Simulation summary

We ran HSE06 hybrid DFT on La5ZnPb3 (P63/mcm, no. 193) and found that its elastic stiffness c33 is 61.60 GPa, its elastic stiffness c44 is 23.72 GPa, its isotropic Poisson ratio (VRH) is 0.292, its longitudinal acoustic velocity (polycrystalline average) is 3.216 km s⁻¹, its transverse wave speed cT in a polycrystalline solid is 1.743 km s⁻¹ and its θD from the mean sound velocity is 181.7 K.
We ran v2-sregTM on beta-NbPt3 and found that its mean density of states in a window of roughly ±0.4 eV centred on EF is 0.510 states/eV per atom.
We ran DFT (PBEsol) on a (100) slab of CrGeO4 (I41md, no. 109) (slab thickness = 9.3 Å) and found that its γ_surf is 0.96 J/m2.
We ran HISS on a (110) slab of TiPd (P4/mmm, no. 123) (slab thickness = 3.9 Å) and found that its calculated band gap is 0.00 eV.
We ran HSE06 hybrid DFT on a (11-20) slab of BaIrNiZn (R3m, no. 160) (slab thickness = 8.5 Å) and found that its mean density of states in a window of roughly ±0.2 eV centred on EF is 0.406 states/eV per atom.
We ran HSE06 hybrid DFT on a niobium atom occupying a ruthenium lattice site (NbRu) in B2 TiRu (Pm-3m, no. 221) (1 in every 16 substituted) and found that its substitutional energy is 2.76 eV.
When a film, in (010) orientation, of Cu5Sb (~8 Å thick, outermost Sb replaced by Pb) is calculated with HISS, the calculated band gap is 0.00 eV.
When a copper atom occupying a silver lattice site (CuAg) in Ag2HgGeSe3Te (Cm, no. 8) (1 in every 8 substituted) is calculated with DFT (PBEsol), the calculated energy gap between occupied and unoccupied states is 0.000 eV.
When Pt substituting for Au (site 1 of 3) in Ba3Au4 (R-3) (1 in 16) is calculated with HSE06 hybrid DFT, the substitutional energy is -0.44 eV.
When a (110) slab of MgAuIn (F-43m, no. 216) (slab thickness = 4.5 Å) is calculated with r²SCAN+SOC, the work function φ is 3.95 eV.
We ran DFT (PBEsol) on a (110) slab of YScIrNi (F-43m, no. 216) (slab thickness = 6.9 Å) and found that its calculated band gap is 0.00 eV.
When the neutral platinum vacancy (VPt) (site 1 of 4) in Mg2Pt9Ga (P4/mmm, no. 123) (24-atom simulation cell, with respect to the elemental phases) is calculated with r2SCAN meta-GGA, the formation energy E_f is 1.22 eV.
When a (11-20) slab of SrAl2Ge2O8 (P-3, no. 147) (slab thickness = 8.0 Å) is calculated with HSE06 hybrid DFT, the mean distance to the closest neighbouring atom is 1.750 angstrom, the film thickness measured between the outermost atomic centers is 7.346 angstrom and the closest atom–atom distance is 1.664 angstrom.
We ran optB88-vdW on CuPd7Ag10 (Cm, no. 8) (middle dopant–dopant configuration) and found that its mean density of states in a window of roughly ±0.4 eV centred on EF is 0.368 states/eV per atom.
When TiZn (P4/mmm) is calculated with PET-MAD-S 1.6 (machine-learned potential), the formation energy per atom is -0.25 eV per atom.
We ran mBEEF on a freestanding sheet of AgInP2Se6 (P-31c, no. 163) (N = 4 layers) and found that its electron effective mass m* is 0.22 m_e.
When a freestanding sheet of AgBSe2 (P-1, no. 2) (1-layer-thick film) is calculated with r²SCAN+rVV10 (remark: doubtful: it includes the strain energy of another functional's geometry), the formation energy per atom is 0.00 eV per atom.
When a freestanding sheet of SnPt2Se6 (P-31m, no. 162) (N = 2 layers) is calculated with r²SCAN+D3(BJ), the cleaving energy is 0.32 J/m2.
We ran AM05 on FeRuAg2O8 (I-4, no. 82) (remark: doubtful: it includes the strain energy of another functional's geometry) and found that its energy relative to the composition-weighted average of RuAgO4 and FeAgO4 in their I41/a forms is -3.430 meV atom⁻¹.
When neutral tin on the silicon site (SnSi) (site 3 of 3) in SnGePbSi5 (Cm, no. 8) (32-atom simulation cell, with respect to the elemental phases) is calculated with DFT (PBEsol), the formation energy E_f is 0.04 eV.
When a (100) slab of HfTiBi (Pnma, no. 62) (slab thickness = 10.9 Å) is calculated with r2SCAN meta-GGA, the γ_surf is 1.73 J/m2.
When a rhenium atom occupying an indium lattice site (ReIn) in zinc-blende InAs (1 in every 16 substituted) is calculated with DFT-LDA (remark: doubtful: it includes the strain energy of another functional's geometry), the substitutional energy is 3.01 eV.
When the neutral zirconium vacancy (VZr) in Zr2MoSi2 (P4/mbm, no. 127) (30 atoms/cell) is calculated with MS-PBEl, the mean density of states in a window of roughly ±0.4 eV centred on EF is 0.474 states/eV per atom.
We ran r²SCAN+SOC on the neutral platinum vacancy (VPt) in PtCu3Al (R3m, no. 160) (35 atoms/cell) and found that its mean density of states in a window of roughly ±0.4 eV centred on EF is 0.389 states/eV per atom.